{"formula": "Ti5Os", "sg": "C2/m", "case": "(40-1) surface", "xc": "DFT (r2SCAN)", "specific surface energy [J/m²]": 2.27}
{"formula": "NbMo7", "sg": "Fm-3m", "xc": "r2SCAN, from the Fermi surface", "average plasma frequency [eV]": 6.87}
{"formula": "rhombohedral Lu6MoO12", "sg": "R-3", "xc": "DFT (r2SCAN)", "highest principal lattice thermal conductivity (LTC) at 300 K from an r2SCAN phonon BTE calculation [W/(m·K)]": 3.86}
{"formula": "Mg3Al2Se6", "sg": "R3", "xc": "r2SCAN+rVV10", "shear modulus [GPa]": 17, "modulus of elasticity [GPa]": 45}
{"formula": "Ba3(BO3)As", "sg": "P63/mmc", "xc": "r2SCAN+rVV10", "ΔEf [eV atom⁻¹]": -2.58}
{"formula": "La3AlTe6", "sg": "Cmc2_1", "xc": "HSE06+D3", "computed lowest direct bandgap [eV]": 1.76, "calculated density [g/cc]": 5.94, "ΔE vs. competing phases [meV/atom]": 57}
{"formula": "Sc6GeSe5", "sg": "C2/m", "xc": "DFT (r2SCAN)", "B0 [GPa]": 84}
{"formula": "Ir3Si", "sg": "I4/mcm", "case": "(112) surface plane", "xc": "DFT (r2SCAN)", "specific surface energy [J/m²]": 2.73}